DFT results

ErS2Tl in R-3m by HSE → ion-clamped dielectric constant 6.46, RI 2.54, optical birefringence 0.134, R (below E_g) 0.189, electronic dipole polarizability 15.5 Å³ per formula unit
Na4Li5(BO3)3 in C2/c by HSE → ion-clamped dielectric constant 2.37, RI 1.54, optical birefringence 0.024, R (below E_g) 0.045, electronic dipole polarizability 15.7 Å³ per formula unit
NO3Br in P212121 by r²SCAN and r²SCAN+rVV10 → ion-clamped dielectric constant 3.52, vibrational part of the static dielectric constant 10.2, RI 1.88, optical birefringence 0.870, R (below E_g) 0.093, electronic dipole polarizability 8.32 Å³ per formula unit
B2MnO6Ti in R-3 by r²SCAN+U and HSE06 → ion-clamped dielectric constant 4.07, vibrational part of the static dielectric constant 11.4, RI 2.02, optical birefringence 0.134, R (below E_g) 0.114, electronic dipole polarizability 11.6 Å³ per formula unit
Ca3SiO in Pm-3m by HSE → ion-clamped dielectric constant 12.6, RI 3.55, optical birefringence 0.000, R (below E_g) 0.314, electronic dipole polarizability 19.6 Å³ per formula unit
KNb3O8 in Cmcm by r²SCAN → ion-clamped dielectric constant 3.88, vibrational part of the static dielectric constant 12.6, RI 1.97, optical birefringence 0.224, R (below E_g) 0.106, electronic dipole polarizability 21.2 Å³ per formula unit
BeCdO2 in Pna2_1 by HSE → ion-clamped dielectric constant 3.86, RI 1.96, optical birefringence 0.052, R (below E_g) 0.106, electronic dipole polarizability 4.89 Å³ per formula unit
AgLaOTe in P4/nmm by r²SCAN → ion-clamped dielectric constant 7.46, vibrational part of the static dielectric constant 12.1, RI 2.73, optical birefringence 0.057, R (below E_g) 0.215, electronic dipole polarizability 14.6 Å³ per formula unit